Computed values

According to CHGNet 0.3.0 (machine-learned potential), MoLi$_{2}$NaO$_{4}$ (P$\bar{4}$2$_{1}$m) has a volume of 10.1 Å³ per atom.